Computed values

the aqueous equilibrium [WO3(C2H4NO2)(OH)]²⁻ + C2H5NO2 ⇌ [WO3(C2H4NO2)2]²⁻ + H2O, ligand, in any protonation state: glycinate | ωB97M-V/SMD//B3LYP-D4 with 12 explicit outer waters (remark: not checked against measurements, and ωB97M-V/SMD's mean absolute error on binding constants is 2.5 log units) | log K at 25 °C: -0.1 | ΔG°_rxn(25 °C): 0.5 kJ/mol
Zr(OH)4(H2O)2 + C5H9NO2 = Zr(C5H8NO2)(OH)3(H2O) + 2 H2O (aqueous), ligand, in any protonation state: L-prolinate | r²SCAN-D4/SMD//B3LYP-D4 with 12 explicit outer waters (remark: not checked against measurements, and ωB97M-V/SMD's mean absolute error on binding constants is 2.5 log units) | log K at 25 °C: -0.9
reaction [Ge(OH)6]²⁻ + C4H6O5 ⇌ [Ge(C4H3O5)(OH)3]²⁻ + 3 H2O in aqueous solution, ligand, in any protonation state: L-malate | PBE0-D3(BJ)/SMD//B3LYP-D4 with 12 explicit outer waters (remark: not checked against measurements, and ωB97M-V/SMD's mean absolute error on binding constants is 2.5 log units) | log K at 25 °C: 18.4
Hf(OH)4(H2O)2 + C4H6O5 = Hf(C4H3O5)(OH)(H2O)3 + 2 H2O (aqueous), ligand, in any protonation state: L-malate | PBE0-D3(BJ)/SMD//B3LYP-D4 with no outer waters (remark: not checked against measurements, and ωB97M-V/SMD's mean absolute error on binding constants is 9.3 log units) | log K at 25 °C: 9.0
aqueous complexation reaction [Hf(C2H3O2)(OH)(H2O)4]2+ + C2H4O2 = [Hf(C2H3O2)2(H2O)4]2+ + H2O, ligand, in any protonation state: acetate | LC-ωPBE-D3(BJ)/SMD//B3LYP-D4 with no outer waters (remark: not checked against measurements, and ωB97M-V/SMD's mean absolute error on binding constants is 9.3 log units) | log K at 25 °C: 1.5
aqueous-phase reaction [TiO(H2O)5]²⁺ + C2H8O7P2 → [Ti(C2H8O7P2)(OH)2(H2O)2]²⁺ + 2 H2O, ligand, in any protonation state: 1-hydroxyethane-1,1-diphosphonate | ωB97M-V/SMD//B3LYP-D4 with no outer waters (remark: not checked against measurements, and ωB97M-V/SMD's mean absolute error on binding constants is 9.3 log units) | log K at 25 °C: 2.3 | ΔG°_rxn(25 °C): -13.1 kJ/mol
[MoO4]2- + C7H6O3 = [MoO3(C7H4O3)(H2O)]2- (aqueous), ligand, in any protonation state: salicylate | LC-ωPBE-D3(BJ)/SMD//B3LYP-D4 with no outer waters (remark: not checked against measurements, and ωB97M-V/SMD's mean absolute error on binding constants is 9.3 log units) | log K at 25 °C: -0.1
Zr(OH)4(H2O)2 + C4H7NO4 = Zr(C4H5NO4)(OH)2(H2O)2 + 2 H2O (aqueous), ligand, in any protonation state: L-aspartate | ωB97M-V/SMD//B3LYP-D4 with 12 explicit outer waters plus a DLPNO-CCSD(T) correction found without them (remark: not checked against measurements, and ωB97M-V/SMD's mean absolute error on binding constants is 2.5 log units) | log K at 25 °C: 8.5
TaO(OH)3(H2O)2 + C7H6O3 = Ta(C7H4O3)(OH)3(H2O) + 2 H2O (aqueous), ligand, in any protonation state: salicylate | DLPNO-CCSD(T)/CBS//B3LYP-D4 plus ωB97M-V/SMD solvation with no outer waters (remark: not checked against measurements, and ωB97M-V/SMD's mean absolute error on binding constants is 9.3 log units) | log K at 25 °C: 5.5
the aqueous equilibrium [NbO(C2H3O2)(OH)2(H2O)2] + C2H4O2 ⇌ [NbO(C2H3O2)(C2H4O2)(OH)2(H2O)] + H2O, ligand, in any protonation state: acetate | ωB97M-V/C-PCM//B3LYP-D4 with no outer waters (remark: not checked against measurements, and ωB97M-V/SMD's mean absolute error on binding constants is 9.3 log units) | log K at 25 °C: -0.8
aqueous complexation reaction [TiO(H2O)5]2+ + C6H5NO2 = [TiO(C6H5NO2)(H2O)4]2+ + H2O, ligand, in any protonation state: picolinate | ωB97M-V/SMD//B3LYP-D4 with 12 explicit outer waters (remark: not checked against measurements, and ωB97M-V/SMD's mean absolute error on binding constants is 2.5 log units) | log K at 25 °C: 2.0 | ΔG°_rxn(25 °C): -11.2 kJ/mol
the aqueous equilibrium [WO2(C2O4)(OH)(H2O)]⁻ + C2H2O4 ⇌ [WO2(C2HO4)(C2O4)(H2O)]⁻ + H2O, ligand, in any protonation state: oxalate | ωB97M-V/SMD//B3LYP-D4 with 12 explicit outer waters (remark: not checked against measurements, and ωB97M-V/SMD's mean absolute error on binding constants is 2.5 log units; a structure keeps a stray imaginary mode; a species may have a lower form) | log K at 25 °C: -6.4 | ΔG°_rxn(25 °C): 36.3 kJ/mol